Crystal, Case, Method, Remark, Result
reaction SiH2I2* → SiH2I* + I* on Si-terminated ZrSi2(021) (axes c < a < b), -, harmonic transition-state theory on RPBE//rev-vdW-DF2, -, "log10 of the reverse rate coefficient in s⁻¹ per surface site at 300 °C, for unit coverages of the reacting species -1.8; log10 of the reaction probability per incident gas molecule at 300 °C -7.4"
the second transition state in the aqueous cleavage of the Si-H bond of Si(OSiH3)2(SiH3)-H (a cluster model of silicon's native oxide) by HF, "3 further explicit waters, etchant at 1 mol/L, associative path; at this point: Si-H breaks and H transfer", B3LYP-D4/C-PCM, -, Si-H bond distance (bond to the leaving group) 1.721 angstrom; magnitude of the imaginary vibrational frequency 762 cm-1
gaseous GaC12H27O3 in the saturated vapor over solid Ga2(OtBu)6, "molecular crystal, space group P-1, 1 formula unit per primitive cell, hypothetical packing copied from the In analogue, an ordered model of a disordered crystal", PBE0-D4//rev-vdW-DF2, "the same calculation in rev-vdW-DF2 missed its lab check on differences between like compounds; melting and decomposition are ignored; this method overstates metal-organics' vapor pressures, on average over tenfold", mole fraction in the saturated vapor at a total pressure of 1 Torr 2.8e-07
"hydroxylated monoclinic HfO2(-111), with 2.3 terminal OH and 2.3 bridging OH per nm²", "Hf atom (in C6H15HfN2; bonded to 2 N and C, and to 2 O of the surface) of the adsorbed product of the step O-Hf(NEtMe)3* → O-Hf(NEtMe)(NMeCHMe)* + HNEtMe (earlier: Hf(NEtMe)4 binds at O-H and loses NEtMe as HNEtMe), coverage 0.76 per nm²", r2SCAN ΔSCF on r2SCAN+rVV10 geometries, "its lab check passed, but had no case like this; its calibration, in a metal, may not carry over; the product may have lower forms; less sure for a transition metal in a compound", "Hf 4f7/2 BE (vs. E_vac of the adsorbate-free surface, one-point calibration to experiment) 20.43 eV"
clean tungsten (110) surface, "inhibitor layer of butanal (bound by butanal → C4H7O* + ½ H2), A = 1.48 nm², θ = 0.7 molecules nm⁻²", r2SCAN+rVV10, -, "mean d(C-W) of the bonds to the surface 2.33 angstrom; mean d(O-W) of the bonds to the surface 2.15 angstrom; Bader charge of the largest adsorbed moiety of a molecule, averaged over the molecules -1.14 e; Δμz of the cell relative to the uninhibited surface, with z along the outward normal and positive meaning positive end outward 0.43 e Å"
gaseous HNsBu2, name: di-sec-butylamine, binary-encounter-Bethe (BEB) theory on Hartree-Fock orbitals with an ωB97M-V threshold, -, peak electron-impact total ionization cross section (TICS) 23.5 Å²
low-density amorphous structure of InGaZnO₄ at 4.75 grams per cubic centimetre, "In atom (with a share of the trapped electrons; neighbours O at 2.15, 2.15 and 2.22 Å; nearest metal Zn at 2.67 Å; 3.53 Å from the defect) at interstitial H (charge -1; as a hydroxyl; nearest metals Zn at 2.4 Å, In at 2.5 Å, Zn at 2.5 Å, Zn at 2.9 Å and Ga at 3.1 Å)", r²SCAN, "such values missed their lab check, which had only other elements; a learned potential made the glass; metals trap two of the electrons, and in HSE06 such forms are almost never as stable as charge +1", nuclear quadrupole interaction constant C_Q(¹¹⁵In) -294 MHz; EFG asymmetry parameter η 0.56
non-crystalline In-Zn oxide of metal composition In:Zn = 1:3, "In atom (bonded to 5 O; to 6 O without the defect; 2.67 Å from the defect) at an O vacancy (charge +2; the missing O was bonded to 3 In and 1 Zn; nearest metals Zn at 1.7 Å, In at 2.6 Å, In at 2.7 Å, In at 2.8 Å and Zn at 3.2 Å)", r²SCAN, "not checked against measurements; a learned potential made the glass; includes a lasting rearrangement of the glass; without the cell's charged background, about 0.2 eV higher per unit of positive charge; with the core hole its sign may differ", "initial-state In 1s binding energy relative to the average for indium in the defect-free film 0.17 eV; In 1s binding energy shift without final-state effects, relative to the same atom in the absence of the defect 0.06 eV"
gallium phosphide (GaP), "O_{P}-Si_{Ga} associate, most stable geometry for each charge state", DD-r2SCAN, the pair may not be bound; not checked against measurements, "(0/+2) thermodynamic transition level above the valence band edge 0.89 eV; pressure derivative of the (+2/0) level position above the valence-band maximum -44 meV/GPa; pressure dependence of the (+2/0) level depth below EC, d(EC − ET)/dP 26 meV/GPa"
"TS2 (Si(NH₂)₃-NHCH₃ + H₃PO₄, Si–N cleavage, SiCN cluster model, aq.)", "3 further explicit waters, etchant at 1 mol/L, associative path; at this point: H transfer", B3LYP-D4/C-PCM, -, Si-N bond distance (bond to the leaving group) 1.936 angstrom; magnitude of the imaginary vibrational frequency 1104 cm-1
unsupported (1̄11) nanosheet comprising 6 cationic layers of m-ZrO₂ (P21/c), "pristine surface, (2×1) cell", one-shot HSE06 on r2SCAN+rVV10 orbitals and geometries, this method missed its lab check; the k-mesh can miss a band edge, IE from the bulk valence band edge (two-face mean) 7.89 eV
intermediate in the aqueous oxidation of the Ge-Si bond of Ge(SiH3)(OH)2-SiH3 (a cluster model of SiGe) by ClO⁻, "3 further explicit waters, etchant at 1 mol/L, multistep oxidation; at this point: with the bond whole", ωB97M-V/SMD//B3LYP-D4, -, Wiberg index of the scissile Ge–Si bond to the leaving group 0.85; IAO charge on the central Ge atom 0.81 e; IAO charge on the leaving Si 0.51 e